Calculated properties

CCHCH(O)CHCC(a) → CCHCH(O)CCC(a) + H(a) on the Ru(10-11) facet; rev-vdW-DF2 (remark: this method missed its lab check); activation barrier relative to the adsorbed reactant: 1.49 eV